Simulation summary

Task: estimate the r²SCAN+rVV10 result for the reaction Ga-O + H2S → Ga-SH + H-O of one molecule with one Ga-O bond in Ga2O3 with an amorphous structure (at one 1.91 Å bond picked for a low transition state, with the attacked Ga bonded to 5 O, and the leaving O to 3 Ga at angles of 120° and 121° to the bond, at the transition state) (remark: a learned potential made the glass; other bonds change too; the attacked bond doesn't fully break).
Answer: interatomic distance from the attacked Ga center to the leaving-group O 2.21 Å, Ga···S separation of the attacked centre and the guest molecule's S 2.86 Å, interatomic distance between the reacting molecule's S and the migrating H 1.83 Å and interatomic distance between the departing O and the migrating H 1.05 Å